Simulation summary

formula	theory	breaking Zr-Cl bond distance at the TS [angstrom]	d_TS(Cl-Al), forming bond [angstrom]	magnitude of the TS imaginary frequency with the slab atoms held fixed [cm^-1]	Q_ads^TS (Bader, net) [e]	ZPE correction to E_a,fwd [eV]
surface reaction ZrCl4* + AlH2* → AlH2Cl* + ZrCl3* on Al-terminated D0_23-ZrAl3(110)	rev-vdW-DF2	3.26	2.29	45	-1.95	-0.01